ramsdellite-type TiO2 / r2SCAN+U / G 59 GPa / modulus of elasticity 146 GPa; vs measured: TiO2 (phase not stated): Young's modulus 282 GPa (bulk); TiO2 (rutile, P42/mnm): shear modulus 111.5 GPa (polycrystal, 298 K)
HgIn14Ge6S28 in P1, No. 1 / r2SCANh / calculated bandgap 1.77 eV